- Ta3W5N8 (C2/m): MACE-MPA-0 (machine-learned potential) (remark: doubtful) enthalpy of mixing ΔH_mix from the P63mc end members WN and TaN 11.50 meV/atom